We ran HSE06+rVV10 on r2SCAN+rVV10 geometries on an isolated Na atom on suspended single-layer h-BN containing a V_B, strained 2% biaxially in tension (remark: the same calculation in r2SCAN+rVV10 missed its lab check) and found that its binding energy (at its deepest site, against the free atom, positive if bound) is 3.97 eV, its energy relative to the free atom (at the transition state for passing through) is -1.00 eV, its energy relative to an adatom on the pristine sheet (at its deepest site) is -3.83 eV and its energy relative to an adatom on the pristine sheet (at the transition state for passing through) is -0.86 eV. We ran transition-state theory on HSE06-D3(BJ)//r2SCAN+rVV10 on MoO2Cl2 adsorbed on a full inhibitor layer of (dimethylamino)trimethylsilane (bound by SiMe3(NMe2) + H* → SiC3H9* + C2H7N; 2.0 per nm²) on OH/NH-covered β-Si3N4(0001), with 6.0 OH nm⁻² and 6.0 NH nm⁻² (1.50 nm² supercell, gas pressure 10 Pa) (remark: not checked against measurements; the slab has a lower form; with estimated vibrations) and found that its log10 of the equilibrium fractional coverage by the intact molecule, ignoring reactions (400 °C) is -9.6. When the reaction 1/2 O2(g) → O(surface) on initially bare diamond(100), with symmetric dimers (2×1), after adsorbing 23.7 O per nm² (1.01 nm² cell) is calculated with rev-vdW-DF2//r2SCAN+rVV10 (remark: r2SCAN+rVV10 missed its lab check on metals; a rebuilt layer, which a real surface needn't reach; r2SCAN+rVV10's magnetism here may be an artefact), the mean reaction energy (from zero up to this coverage) is -2.48 eV and the mean reaction energy (from 15.8 per nm² up to this coverage) is -1.59 eV. We ran transition-state theory on optB88-vdW//r2SCAN+rVV10 on the reaction MoCl5 → MoCl4* + Cl* at a full inhibitor layer of butylphosphonic acid (bound by BuPO3H2 + OH* → PC4H10O3* + H2O; 4.7 per nm²) on amorphous Ta2O5 surface bearing 4.7 OH groups per nm² (1.27 nm² supercell, gas pressure 10 Pa) (remark: not checked against measurements; from a constrained structure, not a true saddle; one patch of a glass that a learned potential made; the final products' energy is unknown; the slab has a lower form; with estimated vibrations) and found that its log10 of the net rate per site in s⁻¹, ignoring competing reactions (250 °C) is -47.2, its log10 of the net rate per site in s⁻¹, ignoring competing reactions (400 °C) is -36.7 and its log10 of the net rate per site in s⁻¹, ignoring competing reactions (550 °C) is -30.0. We ran r2SCAN with a full core hole on the mean spectrum of 8 random O atoms in InGaZnO4 quenched into the amorphous state at 270 K ps⁻¹ (pristine, quenched model 2, 1 eV broadening, energies calibrated against the measured ZnO peak) (remark: such values missed their lab check; a learned potential made the glass) and found that its onset of the O K-edge absorption (where the cross-section reaches 0.25 Mb) is 531.77 eV, its centroid of the O K-edge absorption (over 528 to 548 eV) is 538.55 eV, its peak energy of the O K-edge absorption (1st of 2 peaks) is 534.4 eV and its peak energy of the O K-edge absorption (2nd of 2 peaks) is 537.8 eV. We ran r2SCAN ΔSCF on r2SCAN+rVV10 geometries on a surface Hf atom (bonded to 6 O, and to Cl of the adsorbate; 1.1 Å below the adsorbate-free surface's top heavy atom) beside reacted SiMe3Cl (split into C3H9Si (on O) and Cl (on Hf)) on OH-terminated m-HfO2(001) (7.6 bridging OH nm⁻²) (surface concentration Γ = 0.95 nm⁻²) (remark: its lab check passed, but had no case like this; other products may be lower; less sure for a transition metal in a compound) and found that its core-level Hf 4f7/2 binding-energy shift (relative to the substrate's own line) is -0.10 eV, its initial-state part of the Hf 4f7/2 shift (relative to the substrate's own line) is -0.24 eV and its final-state (screening) part of the Hf 4f7/2 shift (relative to the substrate's own line) is 0.14 eV. When SnO2 (P42/mnm) with H on 1.56% of the O sites (8.6×10²⁰ cm⁻³) (periodic array of neutral dopants, at the undoped r2SCAN lattice, no spin-orbit coupling) is calculated with TASK on r2SCAN geometries (remark: not checked against measurements; the Fermi level is uncertain), the Fermi level above the conduction band edge is 0.856 eV. We ran DFT-PBEsol on rutile TiO2–GeO2 with (100) superlattice ordering (2 and 1 cation planes in turn, stress-free, space group Pnnm, the ideal rutile cell's axes, single domain at 0 K and fixed strain) (remark: the same calculation in r2SCAN+rVV10 missed its lab check; undoped rutile TiO2 comes out much too soft) and found that its permittivity between fields of ±1 MV/cm (normal to the layers) is 39.7, its polarization induced by 1 MV/cm (normal to the layers) is 3.42 μC/cm² and its energy density stored at 1 MV/cm (normal to the layers) is 1.70 J/cm³. We ran DFT-r2SCAN on a Ga atom (bonded to 4 O; 3.96 Å from the defect) at interstitial H (charge -1; as H on metal; nearest metals In at 1.9 Å, In at 2.1 Å, In at 3.0 Å, Zn at 3.3 Å and Ga at 3.6 Å) in amorphous phase of In-Ga-Zn-O with 4:2:3 cation stoichiometry (remark: such values missed their lab check; a learned potential made the glass; usually not the lowest form at this charge) and found that its quadrupole coupling C_Q of ⁷¹Ga is -14.9 MHz and its field-gradient asymmetry η is 0.69. We ran LAK on r2SCAN geometries on an O atom (bonded to 1 In and 3 Zn; 2.61 Å from the defect) at interstitial H (charge -1; as a hydroxyl; nearest metals Zn at 2.2 Å, Zn at 2.4 Å, Zn at 2.4 Å, Ga at 2.6 Å and In at 2.9 Å) in amorphous phase of In-Ga-Zn-O with 1:1:4 cation stoichiometry (remark: such values missed their lab check; a learned potential made the glass; it may ionize in a larger cell; metals trap two of the electrons, and in HSE06 such forms are almost never as stable as charge +1) and found that its quadrupole coupling C_Q of ¹⁷O is -1.54 MHz. We ran PBEsol ΔSCF on r2SCAN geometries on interstitial Mo in alpha-Al2O3 in R-3c (charge 0, atom: O with 4 Al at 1.85 to 2.16 Å and 1 Mo at 2.19 Å, 2.2 Å from the defect) (remark: such values missed their lab check) and found that its core-level O 1s binding-energy shift (relative to the perfect crystal) is -0.29 eV. When the gas-phase ion-pair dissociation e⁻ + LuCl2 → LuCl⁺ + Cl⁻ + e⁻ is calculated with r2SCAN-D4//ωB97X-D3(BJ) (remark: not checked against measurements), the thermochemical threshold energy at 0 K is 8.11 eV. When an N atom (bonded to 2 C and Si, and to Si of the surface) of intact adsorbed SiMe3(NMe2) on dried amorphous SiO2 substrate with exposed, strained silicon sites and 1.4 × 10¹⁴ free OH groups per cm² (surface concentration Γ = 0.69 nm⁻²) is calculated with PBEsol ΔSCF on r2SCAN+rVV10 geometries (remark: its lab check passed, but had no case like this; one small patch, and a learned potential made the glass; the surface is metastable, as it has a lower form), the core-level N 1s binding energy (from the vacuum level of the adsorbate-free surface, calibrated to one measured line) is 406.20 eV. When cobalt disilicide in Fm-3m, no. 225 (C1 fluorite lattice, fully relaxed shear along [110] on the (001) plane) is calculated with DFT-r2SCAN (remark: this method missed its lab check; the structure may change to another form before the highest stress; in r2SCAN an instability sets in before the peak), the ideal shear strength (first peak of the true stress) is 29.3 GPa and the ratio of the ideal strength to the shear modulus is 0.281. When an inhibitor layer of acetylacetone (enol) (bound by Hacac + H* → C5H7O2* + H2) on Si(100) (2×1) reconstructed surface with every dimer atom capped by one H (in-plane cell area 1.18 nm², areal density of 0.8 molecules/nm²) is calculated with r2SCAN+rVV10 (remark: this layer may not form), the mean length of the O-Si bonds to the surface is 1.84 Å, the mean Bader charge of a molecule's largest adsorbed fragment is -0.96 e and the change in the cell's dipole moment from the uninhibited surface (positive if its positive end points outward) is 0.73 e Å. We ran detailed balance with unit sticking on RPBE//rev-vdW-DF2 on AlBr3 adsorbed on the Mo (111) facet (remark: the same calculation in rev-vdW-DF2 missed its lab check on binding energies; some starts fell apart, so it may be short-lived) and found that its log10 of the desorption rate constant in s⁻¹ (200 °C) is -14.9, its log10 of the desorption rate constant in s⁻¹ (300 °C) is -9.4 and its log10 of the desorption rate constant in s⁻¹ (400 °C) is -5.5.